First-principles data

orthorhombic Dy5Pd2Pt [No. 63]
functional: r2SCAN
remark: 4f moments left out
net moment: 0.00 μB/atom

tetragonal NaSiBO4 [No. 82]
functional: PBEsol
net moment: 0.00 μB/atom

tetragonal BaInGaTe4 [No. 125]
functional: r2SCAN+rVV10
net moment: 0.00 μB/atom

trigonal Rb2ZrF6 [No. 164]
functional: r2SCAN
net moment: 0.00 μB/atom

trigonal Ti6Sn2C5 [No. 164]
functional: r2SCAN
net moment: 0.00 μB/atom

rhombohedral TlAsF6 [No. 148]
functional: r2SCAN
net moment: 0.00 μB/atom

hexagonal Sc3Co2In4 [No. 174]
functional: r2SCAN
remark: the magnetic order is undecided
net moment: 0.07 μB/atom

tetragonal Ba3In2O5I2 [No. 139]
functional: r2SCAN+rVV10
net moment: 0.00 μB/atom

Ti6Sn5 [P63/mmc]
functional: PBEsol
net moment: 0.00 μB/atom

YAP (YAlO3)
functional: r2SCAN
net moment: 0.00 μB/atom

tetragonal CaPtAlSi2 [No. 107]
functional: r2SCAN
net moment: 0.00 μB/atom

monoclinic Ta2VO6(AsO4) [No. 14]
functional: r2SCAN+rVV10
net moment: 0.00 μB/atom

BaSrTi2O6 [Fm-3m]
functional: r2SCAN
net moment: 0.00 μB/atom

Ag3Mg2TaO6 [C2/m]
functional: r2SCAN
net moment: 0.00 μB/atom

scheelite-type AgTcO4 [No. 88]
functional: r2SCAN
net moment: 0.00 μB/atom

MgCu2-type SrAl2 [No. 227]
functional: PBE
net moment: 0.00 μB/atom

tetragonal LaSbS [No. 139]
functional: r2SCAN+rVV10
net moment: 0.00 μB/atom

tetragonal Ni2RhPd2 [No. 107]
functional: r2SCAN
net moment: 0.71 μB/atom

tetragonal OsIr2B2 [No. 139]
functional: r2SCAN
net moment: 0.00 μB/atom

orthorhombic Cs3(HF2)2I [No. 38]
functional: r2SCAN
net moment: 0.00 μB/atom

orthorhombic TlCaCl3 [No. 63]
functional: r2SCAN+rVV10
net moment: 0.00 μB/atom

sulvanite Cu3NbTe4
functional: r2SCAN+D4
net moment: 0.00 μB/atom

AgSb2Te4 [R-3m]
functional: r2SCAN+rVV10
net moment: 0.00 μB/atom

tetragonal MgIr3 [No. 139]
functional: r2SCAN
net moment: 0.00 μB/atom

cubic Ca4GeN4 [No. 218]
functional: r2SCAN
net moment: 0.00 μB/atom

cubic TmNi4In [No. 216]
functional: r2SCAN
remark: 4f moments left out
net moment: 0.00 μB/atom

Pb2Ti7SnO20 [P2/c]
functional: r2SCAN+rVV10
net moment: 0.00 μB/atom

orthorhombic YBiO2Cl2 [No. 74]
functional: r2SCAN+D4
net moment: 0.00 μB/atom

tetragonal BaIr2Si2 [No. 139]
functional: PBE
net moment: 0.00 μB/atom

Tl2Cd2O3 [C2/m]
functional: r2SCAN+rVV10
net moment: 0.00 μB/atom

BaH2 [Pnma]
functional: r2SCAN
net moment: 0.00 μB/atom

tetragonal double perovskite Ba2YTaO6
functional: PBEsol
net moment: 0.00 μB/atom